DFT results

Mg6Pd2Pt (space group P-3m1, no. 164); r2SCAN; ρλ along the worst axis 12.3 ×10⁻¹⁶ Ω m²
Sr5Ni2Sb (space group I4/mcm, no. 140); r2SCAN; ρλ along the worst axis 60.3 ×10⁻¹⁶ Ω m²; current spin polarization -4 %
BaPdPtGa2 (space group I-4m2, no. 119); r2SCAN; ρλ along the worst axis 19.0 ×10⁻¹⁶ Ω m²
ScZr8 (space group I4/mmm, no. 139); r2SCAN; ρλ along the worst axis 9.70 ×10⁻¹⁶ Ω m²
Zr4C3P (space group P63/mmc, no. 194); r2SCAN; ρλ along the worst axis 130 ×10⁻¹⁶ Ω m²
BaCuAuP (space group P4/nmm, no. 129); r2SCAN; ρλ along the worst axis 281 ×10⁻¹⁶ Ω m²
SrRhBi3 (space group Pmn21, no. 31); r2SCAN+rVV10; ρλ along the worst axis 29.1 ×10⁻¹⁶ Ω m²
Y2NiRh4P3 (space group P-4m2, no. 115); r2SCAN; ρλ along the worst axis 31.4 ×10⁻¹⁶ Ω m²; current spin polarization 27 %
BaSb2 (space group P21/m, no. 11); r2SCAN+rVV10; ρλ along the worst axis 440 ×10⁻¹⁶ Ω m²
Nb15Mo (space group Cmmm, no. 65); r2SCAN; ρλ along the worst axis 6.59 ×10⁻¹⁶ Ω m²
Ni9PtGe2 (space group P4/mmm, no. 123); r2SCAN; ρλ along the worst axis 15.5 ×10⁻¹⁶ Ω m²; current spin polarization 36 %
Ca2LaNi4Al2 (space group C2/m); r2SCAN; ρλ along the worst axis 25.6 ×10⁻¹⁶ Ω m²
Y3SiTe2 (space group C2/c, no. 15); r2SCAN+rVV10; ρλ along the worst axis 33.6 ×10⁻¹⁶ Ω m²
ScHf3N2 (space group P-3m1, no. 164); r2SCAN; ρλ along the worst axis 16.5 ×10⁻¹⁶ Ω m²
Ni2Cu2Ga (space group C2/m, no. 12); r2SCAN; ρλ along the worst axis 7.59 ×10⁻¹⁶ Ω m²
Ti5TaRh2 (space group I4/mmm, no. 139); r2SCAN; ρλ along the worst axis 17.2 ×10⁻¹⁶ Ω m²